First-principles data

## AlN(10-10) with one NH2 on each surface Al atom and one H on each surface N atom, surface N atom (bonded to 2 H and Al, and to B of the adsorbate; donating 2 H bonds to N; 0.1 Å above the adsorbate-free surface's top heavy atom) beside intact adsorbed BCl3, coverage 1.08 per nm²
r2SCAN on r2SCAN+rVV10 geometries results
initial-state Bader charge of N (no core hole): -1.72 e
net Bader charge of the core-ionized nitrogen atom, core-hole charge included: -1.53 e